Calculations on orthorhombic ZnCdMg2Te4 (Pmm2, No. 25) with B1WC (remark: doubtful: it includes the strain energy of another functional's geometry) yield an energy of mixing ΔE_mix (reference states: Cd3ZnTe4 and Mg3ZnTe4, both in space group Pmm2) of 1.635 meV/atom.